Computed values

Y3In5N8 [Cmm2, no. 35]
functional: PW91
remark: doubtful
harmonic average of the effective mass of holes over crystal directions: 0.531 m_e